[r2SCAN+rVV10] double perovskite barium manganese tungstate: formation energy = -2.86 eV/atom
[PBE] RbLiGd2O4 in Cmcm: formation energy = -2.75 eV/atom
[r2SCAN with spin-orbit coupling] CsLiIn in I-42m, #121: spin splitting at the valence edge in r2SCAN = 3 meV, Rashba coefficient of the valence edge in r2SCAN = 0.20 eV Å, share of the valence edge's spins on one axis in r2SCAN = 50 %, overall share of the valence edge's spins on one axis in r2SCAN = 50 %, spin splitting at the conduction edge in r2SCAN = 5 meV
[HSE06] NaOH in Pbcm: calculated band gap = 5.51 eV
[PBE] Na3BO3 (trisodium borate) in P6_3/m, #176: bulk modulus = 46 GPa
[r2SCANh] GaBS3 in Cc, #9: formation energy = -0.59 eV/atom
[r2SCAN with spin-orbit coupling, self-consistent] VPoCl6 in P-31m, #162: self-consistent anisotropy constant K in r2SCAN = -1.27 MJ/m³, self-consistent anisotropy energy per magnetic atom in r2SCAN = -1.908 meV
[r2SCAN+rVV10] K2Ti2O5 (potassium dititanate) in C2/m, #12: volume = 15.3 Å³/atom